DFT results

| formula | symmetry | system | functional | calculated band gap [eV] |
|---|---|---|---|---|
| HfZrO4 | Pc | -1% biaxial strain in the (001) plane | DSH+SOC | 6.68 |